DFT results

r²SCAN+rVV10 with HSE06 band edges run on P63/mmc Mg(0001) on P63mc BeO(10-10), fit 3 (remark: this method failed a lab check: a barrier's change between two metals on one substrate) finished: Schottky barrier to the conduction band = 4.35 eV, Schottky barrier to the valence band = 5.25 eV
r²SCAN+rVV10 with HSE06 band edges run on Ti2Se(110)/AlP(110) Schottky contact (remark: this method failed a lab check: a barrier's change between two metals on one substrate) finished: Schottky barrier to the conduction band = 0.673 eV, Schottky barrier to the valence band = 1.59 eV
r²SCAN+rVV10 with HSE06 band edges run on YIr2(100)/Sb2S3(100) Schottky contact (remark: this method failed a lab check: a barrier's change between two metals on one substrate) finished: Schottky barrier to the conduction band = 0.983 eV, Schottky barrier to the valence band = 0.802 eV
r²SCAN with HSE06 band edges run on TiSi on AlP(001) (remark: this method failed a lab check: a barrier's change between two contacts on one III–V crystal; this method failed a lab check: a barrier's change between two nitrides or other such compounds on Si or Ge) finished: Schottky barrier to the conduction band = 0.503 eV, Schottky barrier to the valence band = 1.75 eV
r²SCAN with HSE06 band edges run on WSi2 on CdS(000-1) (remark: this method failed a lab check: a barrier's change between two contacts on one III–V crystal; this method failed a lab check: a barrier's change between two nitrides or other such compounds on Si or Ge) finished: Schottky barrier to the conduction band = 0.274 eV, Schottky barrier to the valence band = 1.89 eV
r²SCAN+rVV10 with HSE06 band edges run on TiN(001) on Zr-ended SrZrO3(010) (orthorhombic perovskite structure) finished: Schottky barrier to the conduction band = 1.08 eV
r²SCAN+rVV10 with HSE06 band edges run on ZrSi2(021)/YCuS2(100) Schottky contact (remark: this method failed a lab check: a barrier's change between two metals on one substrate) finished: Schottky barrier to the conduction band = 0.649 eV, Schottky barrier to the valence band = 2.00 eV
r²SCAN with HSE06 band edges run on TiGe2 on AlSb(001) (remark: this method failed a lab check: a barrier's change between two contacts on one III–V crystal; this method failed a lab check: a barrier's change between two nitrides or other such compounds on Si or Ge) finished: Schottky barrier to the conduction band = 0.804 eV, Schottky barrier to the valence band = 0.767 eV
r²SCAN+rVV10 with HSE06 band edges run on HfN(100)/single-layer GeS contact (remark: the sheet didn't stay whole; this method failed a lab check: a barrier's change between two contacts, against spectra) finished: Schottky barrier to the conduction band = 0.607 eV, Schottky barrier to the valence band = 1.79 eV
r²SCAN with hybrid band edges run on amorphous Ti0.6Ga0.4O1.8/GaN insulator-semiconductor interface (remark: a learned potential made the glass; this method failed a lab check: barrier for electrons) finished: ΔEc (insulator relative to the semiconductor) = 1.04 eV
r²SCAN+rVV10 with HSE06 band edges run on Ti5Te4(100)/CaCO3(10-11) Schottky contact (remark: this method failed a lab check: a barrier's change between two metals on one substrate) finished: Schottky barrier to the conduction band = 2.80 eV, Schottky barrier to the valence band = 4.33 eV
r²SCAN+rVV10 with HSE06 band edges run on Pm(0001)/YVO4(100) Schottky contact (remark: this method failed a lab check: a barrier's change between two metals on one substrate; 4f levels left out) finished: Schottky barrier to the conduction band = 0.278 eV, Schottky barrier to the valence band = 4.18 eV